First-principles data

Crystal & Symmetry & Theory & Magnetization M [μ_B/atom] \\
\hline
intermetallic NiCu$_{5}$ & P$\bar{3}$m1 & DFT-PBEsol & 0.03 \\